Computed values

We ran DFT-r2SCAN on IrRu₃O₈ [Immm, No. 71] and found that its worst-axis resistivity scaling figure of merit ρ_0 × λ is 23.9 ×10⁻¹⁶ Ω m² and its degree of transport spin polarisation is -5 %.